{"formula": "W(110)-(2×1)-O (0.5 ML, threefold hollow sites)", "case": "reaction C3H9Si* → CH3* + C2H6Si* at a full inhibitor layer of (dimethylamino)trimethylsilane (bound by SiMe3(NMe2) → SiC3H9* + C2H6N*; 1.2 per nm²), in-plane cell area 1.70 nm²", "xc": "r²SCAN+rVV10", "remark": "this method missed its lab check on layers' densities and losses; the products may lie far above their lowest places", "reaction energy (to the adsorbed products) [eV]": 0.58}
{"formula": "TiN(111), with a full layer of NH in the places of the next N", "case": "reaction N-H* + Hf(OtBu)4 → N-Hf(OtBu)3* + tBuOH (Hf(OtBu)4 = tetrakis(tert-butoxo)hafnium), 1.47 nm² cell", "xc": "optB88-vdW//r²SCAN+rVV10", "remark": "not checked against measurements; the gaseous product is hardly bound there", "reaction energy (from the separated reactants to the adsorbed products) [eV]": -0.83}
{"formula": "a-SiO2 with a surface OH coverage of 4.1 per nm²", "case": "reaction O-H* + Ru(EtCp)2 → O-Ru(EtCp)* + EtCpH (Ru(EtCp)2 = bis(ethylcyclopentadienyl)ruthenium) at a full inhibitor layer of (dimethylamino)dimethyl(3,3,3-trifluoropropyl)silane (bound by SiMe2(C2H4CF3)(NMe2) + H* → SiC5H10F3* + C2H7N; 2.1 per nm²), in-plane cell area 1.45 nm²", "xc": "HSE06-D3(BJ)//r²SCAN+rVV10", "remark": "not checked against measurements; an unconfirmed saddle; one patch of a glass that a learned potential made; the slab has a lower form", "transition-state energy (relative to the separated reactants) [eV]": 2.44, "activation barrier (from the adsorbed state) [eV]": 3.17}
{"formula": "a-HfO2 with a surface OH coverage of 6.7 per nm²", "case": "reaction [C8H17S]* + HfCp(NMe2)3 → NMe2* + [C8H17S]Hf(C5H5)(NMe2)2 (HfCp(NMe2)3 = (cyclopentadienyl)tris(dimethylamido)hafnium) at a full inhibitor layer of 1-octanethiol (bound by OctSH + OH* → C8H17S* + H2O; 4.2 per nm²), less one molecule per cell,, in-plane cell area 1.19 nm²", "xc": "optB88-vdW//r²SCAN+rVV10", "remark": "not checked against measurements; one patch of a glass that a learned potential made", "reaction energy (from the separated reactants to the adsorbed products) [eV]": -0.77}
{"formula": "bare Cu(111)", "case": "reaction [C3H2N2]H* + Ru(EtCp)2 → [C3H2N2]Ru(EtCp)* + EtCpH (Ru(EtCp)2 = bis(ethylcyclopentadienyl)ruthenium) at a full inhibitor layer of imidazole (bound by imidazole → C3H3N2* + ½ H2; 6.1 per nm²), less one molecule per cell,, 1.48 nm² cell, gas at 10 Pa", "xc": "transition-state theory on r²SCAN+rVV10", "remark": "not checked against measurements; a higher saddle may lie on the way; a spectator ligand has slipped on or left its metal; an unconfirmed saddle; with estimated vibrations", "log10 of the prefactor of the reaction from the adsorbed state in s⁻¹ (250 °C)": 13.9, "log10 of the rate constant of the reaction from the adsorbed state in s⁻¹ (250 °C)": -20.6}
{"formula": "bare Ru(0001) surface", "case": "dimethylbis(methylcyclopentadienyl)hafnium adsorbed on a full inhibitor layer of aniline (bound by aniline → C6H6N* + ½ H2; 1.9 per nm²), in-plane cell area 1.57 nm²", "xc": "r²SCAN+rVV10", "shortest distance from the molecule's H to the surface's Ru [Å]": 2.66, "height of the precursor's Hf above the undisturbed layer's top heavy atom [Å]": 3.0, "net Bader charge of the adsorbed molecule [e]": -0.04}